Simulation summary

crystal, space group, case, experimental value, theory, remark, m_e* [mₑ]
Cl₃S₂SbSn₂, #36, -, -, GGA-PBE, -, 0.44
Y2Sc5GaN8, C222, -, -, optB86b-vdW, -, 0.23
B₂N₃Sc, #38, -, -, rev-vdW-DF2, -, 1.02
Al₂ClP, #156, -, -, revTPSS, -, 0.36
ordered Cs₀.₅Li₀.₅Te₀.₂₅Se₀.₇₅, #156, at 0.5 GPa, -, WC, -, 0.57
Ga₂InN₇Sc₂Y₂, #44, (010) in-plane biaxial strain of +1%, -, GGA-PBEsol, -, 0.35
Cs2AgInCl6 double perovskite, Fm-3m, +1.5% biaxial strain in the (001) plane, -, GGA-PBEsol, -, 0.27
BaO, P4/nmm, -, "BaO (phase not stated): electron mass 0.59 m_e (600 K, Hall mobility)", PBE+D3(BJ), -, 0.43
Ge3SiO8, P2, -1% biaxial strain in the (001) plane, -, r2SCAN meta-GGA, -, 0.30
GeSiP2O, Cc, -, -, r2SCAN+D3(BJ), -, 0.40
O₅TiW, #107, at 8 GPa, -, GGA-PBEsol, doubtful, 0.36
ordered PbZr₀.₅Ti₀.₅O₃, #44, -, -, DFT-LDA, doubtful: the cell's symmetry or starting geometry may have kept it from a lower structure, 0.83
BiLiO₆Ti₂, #146, (0001) in-plane biaxial strain of -1%, -, GGA-PBEsol, -, 1.76
Sc2InAl2N5, Immm, +1.5% uniaxial strain along [100], -, GGA-PBEsol, -, 0.65
monoclinic indium(II) selenide, -, -, InSe (phase not stated): electron mass 0.143 m_e, rev-vdW-DF2, -, 0.21
GeO₆Si₂, #21, +0.5% strain applied along the [100] axis, -, r2SCAN meta-GGA, -, 0.53
MgCO3, Pnma, -, -, SCAN, -, 1.84
NaZnCO3F, P-6m2, at 6 GPa, -, vdW-DF-cx, -, 0.43
ordered ZnS₀.₂₅Se₀.₅Te₀.₂₅, #156, (0001) in-plane biaxial strain of +2.4%, -, PBEsol+D3(BJ), -, 0.12
delta-gallium monoselenide, #186, -, "GaSe (phase not stated): electron mass 0.5 m_e (in the basal plane, indirect-gap conduction band minimum)", PBE+D3(BJ), -, 0.11
ordered AlP₀.₇₅As₀.₂₅, #8, -1.2% strain applied along the [010] axis, -, revPBE, -, 0.33
ordered Sn₀.₅Si₀.₅ZrO₄, #111, at 7.5 GPa, -, GGA-PBEsol, -, 0.93
ordered WS₁.₇₅Se₀.₂₅, #156, -, -, GFN1-xTB (tight binding), -, 0.60
Ge₂SbScTe₅, #156, (0001) in-plane biaxial strain of -1.5%, -, DFT-LDA, -, 0.38
Ba₂O₆SnTi, #123, -, -, r2SCAN meta-GGA, -, 0.39
NaMgBO3, C2/c, -, -, GGA-PBE, -, 0.46
GaAlO3, Pmn21, "+1% biaxial strain in the (001) plane, other dimensions held", -, GGA-PBEsol, -, 0.39
RbAgO, I4/mmm, "-1.5% biaxial strain in the (100) plane, other dimensions held", -, WC, -, 0.51
cubic strontium tin oxide, #221, -, -, TPSS, -, 0.20
CsF₄LiZn, #123, at 4 GPa, -, r2SCAN meta-GGA, -, 0.56
ordered BiSbSe₁.₅Te₁.₅, #160, -2% strain applied along the [11̄00] axis, -, PBE+D3, doubtful: the gap is so narrow that the bands may be inverted, 0.18
HfO₅W, #31, (100) in-plane biaxial strain of +1%, -, r2SCAN meta-GGA, -, 0.82